Computed values

## gaseous TaCl4(hfac), name: tetrachloro(hexafluoroacetylacetonato)tantalum
ωB97M-V without VV10//ωB97X-D3(BJ) results
dipole moment: 2.12 D

## gaseous Sn(SiF2CH3)(CH3)3
ωB97X-D3(BJ) results
dipole moment: 2.33 D